DFT results

Si(001)-2×1 surface without adsorbates, band of the wag of SiH2 bonded to C and Ge (mixed with the rock of CH3 bonded to Si; one mode per cell) at the reacting site after the step SiH3CH3(g) → SiH2CH3* + H* (at neighbouring atoms of two dimers in one row (bare Si and bare Ge)), 2.4 nm² per periodic cell
functional: rev-vdW-DF2
remark: not checked against measurements; the product may have lower forms
infrared intensity (per cell, field normal to the surface): 6.0 km/mol

SiO$_{2}$ (amorphous, surface OH: 4.1 nm⁻²), band of the rock of CH3 bonded to O (4 modes per cell) at the reacting site after the step O-H* + Si(nPr)(OMe)3 → O-Si(nPr)(OMe)2* + MeOH, 1.5 nm² per periodic cell
functional: rev-vdW-DF2
remark: not checked against measurements; one small patch, and a learned potential made the glass; the product may have lower forms
infrared intensity (per cell, field normal to the surface): 17 km/mol